| crystal | symmetry | case | measured | theory | result |
|---|---|---|---|---|---|
| Hf4MnFe3 | P4/mmm, #123 | at 2 GPa | - | DFT (r2SCAN) | magnetic moment per atom 0.0 μB per atom |
| cyclododecasulfur (sulfur) | - | at 6 GPa | S (Fddd) at ambient pressure: band gap 2.65 eV (direct) | HSE06+D3(BJ) | computed VBM–CBM gap 2.3 eV |